First-principles data

Formula & Space group & Case & Functional & Result \\
\hline
monoclinic Ca$_2$ScIr$_7$P$_3$ & Cm & - & DFT (r2SCAN) & V$_{zz}$ at the Sc nucleus -0.50 ×10²¹ V/m²; scandium electric field gradient (EFG) asymmetry parameter 0.95; magnitude of the Sc quadrupole coupling constant 2.64 MHz; highest nuclear quadrupole resonance frequency of scandium 0.510 MHz \\
MgBeB14 & Imma & - & r2SCAN shifted to the HSE06 gap & refractive index along the a axis at 589 nm 3.23; n$_b$(589 nm) 3.15; RI at 589 nm (along c) 3.16 \\
monoclinic La$_5$B$_2$N$_6$ & C2/m & - & DFT (r2SCAN) & mean La Bader volume 19.6 Å^3; mean B Bader volume 5.5 Å^3; mean N Bader volume 15.5 Å^3 \\
monoclinic Ba$_6$TeSe$_3$S$_2$ & C2/m & - & r2SCAN+rVV10 & average Bader charge of Ba 1.44 e; average Bader charge of Te -1.37 e; average Bader charge of Se -1.44 e; average Bader charge of S -1.48 e \\
tetragonal Mg$_2$RhPt & P4/mmm & - & DFT (r2SCAN) & Re ε$_r$ at 633 nm wavelength -13; imaginary part of the dielectric constant at a wavelength of 633 nm 18 \\
tetragonal CaAu$_6$Sn$_2$ & P4/mmm & - & DFT (r2SCAN) & N(E$_F$) with SOC 0.30 per eV per atom \\
trigonal Cs$_3$AcV$_2$S$_8$ & P$\bar{3}$m1 & - & DFT (r2SCAN) & E$_g$ (r2SCAN, no SOC) 1.61 eV \\
tetragonal Rb$_2$TcOCl$_5$ & I4mm & - & r2SCAN+rVV10 shifted to the HSE06 gap & RI (long-wavelength limit) 1.86; high-frequency dielectric constant 3.46; refractive index at 589 nm 1.93; long-wavelength refractive-index anisotropy 0.080; birefringence at 589 nm 0.105; photon energy hν at the 1 per micron onset of direct absorption 2.50 eV \\
Li3CdSi & Cmcm & - & DFT (r2SCAN) & unscreened Drude plasma energy 4.12 eV; minimum unscreened plasma energy over polarizations 3.43 eV; lowest plasmon energy ħω_pl 11.32 eV; solar absorptance of an opaque sample 55 %; visible light transmittance of a 10 nm film 39 %; hyperbolic window width 0.00 eV \\
rhombohedral Eu$_4$N$_2$HBr & R$\bar{3}$m & 151Eu Mössbauer spectrum & DFT (r2SCAN) & average isomer shift relative to EuF$_3$ -7.2 mm/s \\
trigonal RaFeRuO$_6$ & P312 & - & r2SCAN+U & electron effective mass 4.70 m_0 \\
tetragonal RaSiAs$_2$ & I$\bar{4}$2d & - & r2SCAN+rVV10 shifted to the HSE06 gap & RI (long-wavelength limit) 3.15; high-frequency dielectric constant 9.92; refractive index at 589 nm 3.75; long-wavelength refractive-index anisotropy 0.373; birefringence at 589 nm 0.466; photon energy hν at the 1 per micron onset of direct absorption 1.96 eV \\
tetragonal ScNi$_5$Al$_4$ & P4/mmm & - & DFT (r2SCAN) & volume per atom 12.5 A^3/atom \\
tetragonal CrMnAl$_2$ & P4mm & - & DFT (r2SCAN) & imaginary dielectric function ε$_2$ (interband only) at 3 eV 21; imaginary dielectric function ε$_2$ (interband only) at 5 eV 9.9 \\
tetragonal BaTeO$_4$ & I4$_1$/a & - & r2SCAN shifted to the HSE06 gap & RI at 589 nm (polarization ⊥ c) 1.84; RI at 589 nm (along c) 1.83 \\
hexagonal La$_2$NiPtP$_2$ & P$\bar{6}$m2 & - & DFT (r2SCAN) & ρ × λ (worst axis) 60.5 ×10⁻¹⁶ Ω m² \\